LaCu5 (space group F-43m) by HSE => atomic volume 15.8 Å³/atom
CrNbCN (space group P4/mmm) by TPSS => N(E) within ~0.4 eV of E_F 0.377 states/eV per atom, maximum local spin moment 2.426 μB